First-principles data

Within LAK on r2SCAN geometries, an In atom (bonded to 6 O at 2.10 to 2.57 Å) in amorphous In-Ga-Zn oxide (In:Ga:Zn = 3:2:1) (defect-free, quenched sample 8) (remark: such values missed their lab check, which had only other elements; a learned potential made the glass) is found to have a ¹¹⁵In quadrupole coupling C_Q (eQV_zz/h) of 257 MHz.
Within hybrid DFT (HSE06), silicon-site manganese (Mn_Si) in zinc-blende SiGe (space group F-43m) (an ordered alloy, charge +1, spin 1, about Td symmetry, nucleus: Si with 4 Ge at 2.40 Å, 6.8 Å from the atom with the most spin, mean of 12 alike) (remark: may be spin-contaminated; the isotropic part lacks core polarization) is found to have an isotropic ²⁹Si hyperfine parameter A_iso of -1.37 MHz and an anisotropic ²⁹Si hyperfine constant b (A∥ = a + 2b) of 0.17 MHz.
the reaction Al(CH3)ClI* → AlClI* + CH3* on Al-terminated D023-ZrAl3(110) was studied in harmonic transition-state theory on RPBE//rev-vdW-DF2, where its log10 of the forward rate constant in s⁻¹ at 200 °C equals 9.3, its log10 of the forward rate constant in s⁻¹ at 300 °C equals 9.8, its log10 of the forward rate constant in s⁻¹ at 400 °C equals 10.1, its log10 of the reverse rate coefficient in s⁻¹ per surface site at 300 °C, for unit coverages of the reacting species equals 10.2 and its log10 of the reaction probability per incident gas molecule at 300 °C equals 0.0.
Within r2SCAN+rVV10, single Nb atom on free-standing monolayer 1H-MoTe2 with one Te of the top layer substituted by O (at its deepest site) is found to have a height above the mid-plane of the sheet of 0.05 Å, a QB(Nb) of 1.23 e, a μ_Nb (Hirshfeld) of 0.13 Bohr magnetons, a total magnetisation of 1 Bohr magnetons, a r_min(Nb–O) of 2.22 Å and a r_min(Nb–Mo) of 2.60 Å.
SiCl4 adsorbed on the Rh(100) surface was studied in detailed balance with unit sticking on r2SCAN+rVV10//rev-vdW-DF2 (remark: the same calculation in rev-vdW-DF2 missed its lab check on binding energies), where its base-10 logarithm of the desorption rate constant in s⁻¹ at 200 °C equals 7.1, its base-10 logarithm of the desorption rate constant in s⁻¹ at 300 °C equals 8.5 and its base-10 logarithm of the desorption rate constant in s⁻¹ at 400 °C equals 9.4.
Within rev-vdW-DF2//r2SCAN+rVV10, the reaction Zr(acac)2* + 2 F* → Zr vacancy + ZrF2(acac)2(g) at a top Zr atom (originally bonded to 6 F; already out on the surface, 6.4 Å from its lattice site) on ZrO2(-111) (monoclinic, fluorinated surface, 18.0 F/nm²) (in a rebuilt form of the surface, 1.33 nm² cell) (remark: not checked against measurements; the last uptake includes an O atom's return to its site; the surface has many rebuilt forms, and lower ones may exist; the surface is metastable, as it has a lower form) is found to have an energy to desorb the etch product of 3.06 eV.
Within PBEsol ΔSCF on r2SCAN+rVV10 geometries, a surface Co atom (bonded to 9 Co, and to C and Ga of the adsorbate; 0.2 Å above the adsorbate-free surface's top heavy atom) beside intact adsorbed GaMe3 on uncovered (0001) face of cobalt (coverage 1.19 per nm²) (remark: its lab check passed, but had no case like this; its calibration, in a metal, may not carry over; at best metastable, as a reacted form is lower; about the mean of a spin-split line) is found to have a Co 2p3/2 core-level binding energy relative to EF (calibrated against one experimental peak) of 778.18 eV.
Within HSE06 on r2SCAN geometries, an H atom (of a hydroxyl; nearest O at 0.981 and 1.83 Å; its O has Ga at 1.94 Å (which has 5 O), Zn at 2.04 Å (6 O)) at interstitial H (charge -1; as a hydroxyl; nearest metals Ga at 2.4 Å, Zn at 2.6 Å, In at 2.8 Å, Ga at 3.0 Å and Ga at 3.1 Å) in amorphous indium gallium zinc oxide with an atomic ratio of In:Ga:Zn = 2:3:1 (remark: such values missed their lab check, which had only other elements; a learned potential made the glass; metals trap two of the electrons, and in HSE06 such forms are almost never as stable as charge +1; includes a lasting rearrangement of the glass) is found to have a ²H quadrupolar coupling constant (C_Q) of 0.242 MHz and a quadrupolar asymmetry parameter ηQ of 0.05.